Calculations on AlLa₂Mg₁₆ (space group R3m) with DFT (r2SCAN) yield a K_0 of 41 GPa.
With r2SCAN+rVV10, we obtain for As₂Ir₄Si₃Te₃ (space group P-1) an enthalpy of formation of -0.5 eV atom⁻¹.
Calculations on rhombohedral Cl₃Cr with r2SCAN+U+rVV10 yield a sliding energy barrier of 0.96 meV Å⁻².
Calculations on GdMgSn (space group I4/mmm) with DFT (r2SCAN) yield a net spin moment of 0.0 μB per atom.
Calculations on a (111)-oriented Cu₃Pt surface (space group Pm-3m) with RPBE (remark: on (111), next to Cu and Pt) yield a RPBE energy of O₂ fragments coadsorbed on neighboring sites of -1.16 eV.
With r2SCAN+rVV10, we obtain for MgAl2SiN4 (space group P21) an average volume per atom of 10 Å³/atom.
Calculations on the (210) surface of Ba2MnO3 (space group Pnma) with RPBE yield a RPBE-calculated hydrogen adsorption energy ΔE_H* of -0.20 eV.
With DFT (r2SCAN), we obtain for AcGe₂Rh₂ (space group I4/mmm) (spin-paired calculation) an average volume per atom of 20 Å³/atom.
Calculations on Ca2AlSbO6 (space group P21/c) with r2SCAN+rVV10 yield a ρ of 4.93 g/cc, a decomposition energy (negative if stable) of -23 meV atom⁻¹ and an atomization energy per atom of 5.68 eV atom⁻¹.
With DFT (r2SCAN), we obtain for AgCaInTl (space group Pmma) an enthalpy of formation of -0.3 eV atom⁻¹.
Calculations on CuLuSe₂ (space group C2/m) with hybrid DFT (HSE06) yield a calculated energy band gap of 2.0 eV.
Calculations on SmRuGe (space group P4/nmm) with DFT (r2SCAN) yield a ρ of 8.71 g/cc, a decomposition energy (negative if stable) of 33 meV atom⁻¹ and a DOS(E_F) of 0.70 per eV per atom.
With r2SCAN+rVV10, we obtain for GaInTe₂ (space group Pbca) a shear modulus of 15 GPa and a Young modulus of 37 GPa.
With DFT (r2SCAN), we obtain for a (211)-oriented As₄Be₂GeSi surface (space group I-4) a surface energy per unit area of 1.0 J/m².
With hybrid DFT (HSE06), we obtain for BiNa₆O₈Ta (space group P2) a net spin moment of 0.0 μB per atom.
Calculations on Cu₄NO₄ (space group P-1) with r2SCAN+U+rVV10 yield a K_0 of 58 GPa.
With DFT (r2SCAN), we obtain for In₂O₂Sc (space group R-3m) a ρ of 5.99 g/cc, a decomposition energy (negative if stable) of 79 meV atom⁻¹, an atomization energy per atom of 5.06 eV atom⁻¹ and a DOS(E_F) of 0.24 per eV per atom.
Calculations on Hf₃In₆N₁₃Zr₆ (space group P2/m) with DFT-PBEsol yield a shear modulus of 56 GPa and a Young modulus of 146 GPa.
Calculations on the (131) surface of CaZr2O4 (space group Cmcm) with DFT (r2SCAN) yield a surface energy per unit area of 1.1 J/m².
With DFT (r2SCAN), we obtain for Ti16C5N3 (space group Cm) an average volume per atom of 13 Å³/atom.
With DFT (r2SCAN), we obtain for Cs4Nb4Mo3O14 (space group P-6) an enthalpy of formation of -2.4 eV atom⁻¹.
With hybrid DFT (HSE06), we obtain for CuKSe (space group P6₃/mmc) a calculated lowest direct bandgap of 1.35 eV and a calculated SOC-corrected band gap of 1.30 eV.
With r2SCAN+U, we obtain for the (103) surface of Magnéli phase Ti6O11 (space group P-1) an energy of adsorption E_ad of H bound to an anion of 0.08 eV.
With hybrid DFT (HSE06), we obtain for CaO₃Sn (space group R-3) a net spin moment of 0.0 μB per atom.